DFT results

formula & case & method & remark & result \\
\hline
freestanding rutile-type SnO$_{2}$ (P42/mnm) nanosheet with (110) faces and a thickness of 4 cation layers & 2×1 supercell, 4 HF adsorbed on each surface per 43 Å² cell & r²SCAN+rVV10 & not checked against measurements & change from the bulk in the spacing between cation layers 1 and 2 (counted from the surface, mean of both faces) -0.1 %; change from the bulk in the spacing between cation layers 2 and 3 (counted from the surface, mean of both faces) 0.1 % \\
unsupported 3-cation-layer slab model of the (10-10) surface of α-Ga$_{2}$O$_{3}$ (corundum, R-3c) & indices in the a, b, c = 5.0, 5.0, 13.4 Å setting, adsorbate-free & r²SCAN+rVV10 & this method missed its lab check; the film left that phase as it relaxed, and what it became depends on the search & change from the bulk in the spacing between cation layers 1 and 2 (counted from the face with the higher vacuum level) 25.7 %; change from the bulk in the spacing between cation layers 2 and 3 (counted from the face with the higher vacuum level) -36.4 % \\
free-standing (201) slab of antipolar orthorhombic (Pbca) ZrO$_{2}$ with 8 cation layers & 6 adsorbed H$_{2}$O per face per 75 Å² surface unit cell, indices based on a 10.1 × 5.3 × 5.1 Å unit cell & r²SCAN+rVV10 & not checked against measurements & change from the bulk in the spacing between cation layers 1 and 2 (counted from the surface, mean of both faces) -7.2 %; change from the bulk in the spacing between cation layers 2 and 3 (counted from the surface, mean of both faces) 3.1 %; change from the bulk in the spacing between cation layers 3 and 4 (counted from the surface, mean of both faces) -0.6 %; change from the bulk in the spacing between cation layers 4 and 5 (counted from the surface, mean of both faces) 0.8 % \\
free-standing wurtzite (P6_3mc) GaN(0001) slab with 6 cation layers & 2×2 supercell, 2 OH⁻ adsorbed on the positive surface and as many H⁺ on the negative surface per 35 Å² cell & r²SCAN+rVV10 & not checked against measurements & change from the bulk in the spacing between cation layers 1 and 2 (counted from the polarization's positive face) 3.8 %; change from the bulk in the spacing between cation layers 2 and 3 (counted from the polarization's positive face) -0.8 %; change from the bulk in the spacing between cation layers 3 and 4 (counted from the polarization's positive face) -0.6 %; change from the bulk in the spacing between cation layers 4 and 5 (counted from the polarization's positive face) -0.6 %; change from the bulk in the spacing between cation layers 5 and 6 (counted from the polarization's positive face) -0.5 % \\
free-standing (011) slab of monoclinic (P21/c) Hf$_{0.5}$Zr$_{0.5}$O$_{2}$ with 8 cation layers & alternately stacked Hf and Zr planes, 2 Cl replacing one O at a coverage of 1 substitution(s) per 38 Å² cell on each face & r²SCAN+rVV10 & not checked against measurements & change from the bulk in the spacing between cation layers 1 and 2 (counted from the face with the higher vacuum level) -4.1 %; change from the bulk in the spacing between cation layers 2 and 3 (counted from the face with the higher vacuum level) 0.9 %; change from the bulk in the spacing between cation layers 3 and 4 (counted from the face with the higher vacuum level) -0.5 %; change from the bulk in the spacing between cation layers 4 and 5 (counted from the face with the higher vacuum level) 0.8 %; change from the bulk in the spacing between cation layers 5 and 6 (counted from the face with the higher vacuum level) -0.3 %; change from the bulk in the spacing between cation layers 6 and 7 (counted from the face with the higher vacuum level) 0.7 % \\
t-HfO$_{2}$ (112) slab in vacuum (P42/nmc, 8 cation layers) & 1 adsorbed NH$_{3}$ per face per 36 Å² surface unit cell, indices based on a 3.6 × 3.6 × 5.2 Å unit cell & r²SCAN+rVV10 & not checked against measurements; it may have no barrier to the lower form; sensitive to the arrangement of H; only metastable & change from the bulk in the spacing between cation layers 1 and 2 (counted from the face with the higher vacuum level) -9.5 %; change from the bulk in the spacing between cation layers 2 and 3 (counted from the face with the higher vacuum level) 4.5 %; change from the bulk in the spacing between cation layers 3 and 4 (counted from the face with the higher vacuum level) -0.4 %; change from the bulk in the spacing between cation layers 4 and 5 (counted from the face with the higher vacuum level) 0.9 %; change from the bulk in the spacing between cation layers 5 and 6 (counted from the face with the higher vacuum level) 0.0 %; change from the bulk in the spacing between cation layers 6 and 7 (counted from the face with the higher vacuum level) 4.9 % \\